Computed values

With LAK on r2SCAN geometries, we obtain for an O atom (bonded to 2 In and 2 Zn at 1.96 to 2.22 Å) in reduced-density amorphous InGaZnO4 (ρ = 5.24 g cm⁻³) (quenched, defect-free, sample ID 3) (remark: such values missed their lab check; a learned potential made the glass) a NQCC C_Q for ¹⁷O of 2.57 MHz.